First-principles data

Crystal & Symmetry & Functional & Remark & Energy of mixing ΔE$_{mix}$ (reference states: Rb$_2$MgClBr$_3$ and Rb$_2$MgIBr$_3$, both in space group Immm) [meV/atom] \\
\hline
Rb4Mg2IClBr6 & C2/m & DFT-LDA & doubtful: it includes the strain energy of another functional's geometry & -1.267 \\